Computed values

| Formula | Symmetry | System | Method | Result |
|---|---|---|---|---|
| rhombohedral Zr$_{2}$W$_{3}$N$_{5}$ | R-3m | - | PET-OMat-S (machine-learned potential) | lowest ω$_{opt}$(Γ) (< 0 if imaginary) -82.12 1/cm |
| tetragonal ordered BaZr$_{0.5}$Ti$_{0.5}$O$_{3}$ | P4/mmm | - | DFT-LDA | lowest ω$_{opt}$(Γ) (< 0 if imaginary) -249.7 1/cm; ε$_{∞}$ (isotropic average) 5.690; static refractive index n(0) averaged over directions 2.385 |
| hexagonal CdIn$_{2}$SiO$_{6}$ | P-6m2 | - | SevenNet-l3i5 (machine-learned potential) | lowest ω$_{opt}$(Γ) (< 0 if imaginary) -207.7 1/cm |
| hexagonal RhCu | P-6m2 | - | PET-OMat-S (machine-learned potential) | lowest ω$_{opt}$(Γ) (< 0 if imaginary) 105.5 1/cm |
| MoSi2-type Au$_{2}$Al | - | at a pressure of 12 GPa | SevenNet-0 (machine-learned potential) | lowest ω$_{opt}$(Γ) (< 0 if imaginary) 67.99 1/cm |
| cubic Li$_{3}$NbS$_{4}$ | P-43m | (001) biaxial strain, ε = +2.25% | r²SCAN | lowest ω$_{opt}$(Γ) (< 0 if imaginary) 95.21 1/cm |
| hexagonal WS$_{2}$ (tungsten disulfide) | P6$_{3}$/mmc | +1% strain applied along the [11-20] axis | DFT-LDA | lowest ω$_{opt}$(Γ) (< 0 if imaginary) 27.87 1/cm |
| SnGe9Si6 | P3m1 | - | GFN1-xTB (tight binding) | lowest ω$_{opt}$(Γ) (< 0 if imaginary) 26.56 1/cm |
| tetragonal Sr$_{4}$Sb$_{2}$O | I4/mmm | in the Ba$_{4}$Sb$_{2}$O lattice | GGA-PBE | lowest ω$_{opt}$(Γ) (< 0 if imaginary) -91.99 1/cm |
| In3Al2BN6 | Cm | - | PET-OMAD-S (machine-learned potential) | lowest ω$_{opt}$(Γ) (< 0 if imaginary) -314.8 1/cm |
| C11b tungsten disilicide | - | -1.2% strain applied along the [110] axis | PET-OMAD-S (machine-learned potential) | lowest ω$_{opt}$(Γ) (< 0 if imaginary) 253.1 1/cm |
| rhombohedral ordered GaTe$_{0.5}$Se$_{0.5}$ | R3m | (0001) biaxial strain, ε = -0.75% | MACE-MPA-0+D3(BJ) (machine-learned potential) | lowest ω$_{opt}$(Γ) (< 0 if imaginary) 51.52 1/cm |
| monoclinic ordered Sn$_{0.25}$Ge$_{0.5}$Si$_{0.25}$O$_{2}$ | P2/m | (001)-plane biaxial strain: +1%, cell clamped out of plane | GGA-PBEsol | lowest ω$_{opt}$(Γ) (< 0 if imaginary) 140.9 1/cm; ε$_{∞}$ (isotropic average) 4.368; static refractive index n(0) averaged over directions 2.090 |
| trigonal RuPt$_{2}$Ni$_{2}$Si$_{4}$ | P3m1 | - | MACE-MPA-0 (machine-learned potential) | lowest ω$_{opt}$(Γ) (< 0 if imaginary) 26.61 1/cm |
| δ′-niobium nitride | P6$_{3}$/mmc | - | GGA-PBE | lowest ω$_{opt}$(Γ) (< 0 if imaginary) 169.7 1/cm |
| cubic BaSnO3 | Pm-3m | - | PET-OMAD-S (machine-learned potential) | lowest ω$_{opt}$(Γ) (< 0 if imaginary) 120.5 1/cm |
| silicon-XII | - | (0001) biaxial strain, ε = -1% | GGA-PBE | lowest ω$_{opt}$(Γ) (< 0 if imaginary) 124.5 1/cm |
| orthorhombic ordered Zn$_{0.5}$Hg$_{0.5}$Se$_{0.25}$S$_{0.25}$Te$_{0.5}$ | Pmm2 | - | SevenNet-0 (machine-learned potential) | lowest ω$_{opt}$(Γ) (< 0 if imaginary) 27.77 1/cm |
| tetragonal ordered Cs$_{0.5}$Rb$_{0.5}$Cl | P4/mmm | - | PET-MAD-S 1.6 (machine-learned potential) | lowest ω$_{opt}$(Γ) (< 0 if imaginary) 46.32 1/cm |
| CoRuCu | I4mm | - | MACE-MPA-0 (machine-learned potential) | lowest ω$_{opt}$(Γ) (< 0 if imaginary) 131.3 1/cm |
| orthorhombic Ti$_{3}$NbSi$_{8}$ | C222 | - | SevenNet-l3i5 (machine-learned potential) | lowest ω$_{opt}$(Γ) (< 0 if imaginary) 137.9 1/cm |
| rhombohedral SbAlSe$_{2}$Te | R3m | - | PET-OMAD-S+D3(BJ) (machine-learned potential) | lowest ω$_{opt}$(Γ) (< 0 if imaginary) 54.97 1/cm |
| SiO2 | P6222 | +3% biaxial strain in the (10-10) plane, other dimensions held | Vashishta (force field) | lowest ω$_{opt}$(Γ) (< 0 if imaginary) -71.54 1/cm |
| tetragonal SrZnSi$_{3}$ | I4mm | - | GGA-PBE | lowest ω$_{opt}$(Γ) (< 0 if imaginary) 106.2 1/cm |